Calculated properties

According to MACE-MPA-0 (machine-learned potential), HgBeS$_2$ [Cm, monoclinic] has a volume of 19.6 Å³/atom.
According to DFT (PBEsol), cesium hydrogen sulfide [P2$_1$/m, monoclinic] (remark: without LO-TO splitting) has a highest Γ-point phonon frequency of 2570 cm⁻¹.
At the PET-MAD-S 1.6 (machine-learned potential) level, Ta3In [P4/mmm] (+2.4% biaxial strain in the (100) plane, other dimensions held) (remark: without LO-TO splitting) shows a highest Γ-point phonon frequency of 158 cm⁻¹.
According to PET-OMAD-S (machine-learned potential), Ga$_3$Ba$_2$Si [P$\bar{6}$m2, hexagonal] has a formation energy of -0.47 eV per atom.
According to r2SCAN+D3(BJ), 3R-niobium diselenide (under biaxial strain of +0.5% in the (0001) plane) has a N(E) within ~0.2 eV of E$_F$ of 0.937 states/eV per atom, an average Fermi velocity of 2.312 10⁵ m/s, an E$_{strained}$ − E$_{unstrained}$ of 0.779 meV/atom and an average in-plane normal stress (+ tensile, − compressive) of 0.991 GPa.
At the r2SCAN meta-GGA level, Ba2SrCaO4 [P2/m] shows a hole conductivity effective mass (directional harmonic mean) of 1.120 m0.
At the PBEsol+SOC level, CuDyP$_2$ [I$\bar{4}$m2, tetragonal] shows a total magnetic moment per atom of 1.14 μB per atom.
According to rVV10, TiZrGeS$_6$ [P3m1, trigonal] (remark: without LO-TO splitting) has a highest Γ-point phonon frequency of 364 cm⁻¹.